Compound  Theory  Ti–H internuclear separation for the new bond in the first-listed product [Å]  BO_Mayer(Ti–H) of the new bond in product 1  Hirshfeld atomic charge of titanium in product 1 [e]  Length of the newly formed Al–Cl bond in the second product [Å]  Mayer bond order of the new Al-Cl bond in the second product  Charge on the aluminum centre in the second product by Hirshfeld partitioning [e]
the gas-phase ligand exchange TiHCl3 + AlH3 → TiH2Cl2 + AlH2Cl  ωB97X-D3(BJ)  1.67  0.97  0.48  2.10  1.18  0.52